Simulation summary

HSE06 hybrid DFT run on BaSrLi [I4mm] finished: calculated band gap Eg = 0.0 eV